Calculated properties

We ran PBEsol on wurtzite zinc sulfide and found that its static k value is 8.9. Measurements on ZnS (phase not stated) find a static permittivity of 8.4 (radar frequency).
We ran PBE on monoclinic LaLuF6 (P2/m, no. 10) and found that its modulus of rigidity (Hill average) is 29.40 GPa, its E_VRH is 77.00 GPa, its Poisson's ratio ν_H in the Hill approximation is 0.310, its polycrystalline P-wave velocity is 4.439 km/s and its aggregate shear-wave velocity V_S is 2.331 km/s.